Computed values

Calculations on Y5Al2Sb (Cmcm) with r²SCAN yield a r.m.s. velocity on the Fermi surface of 1.65 10⁵ m/s.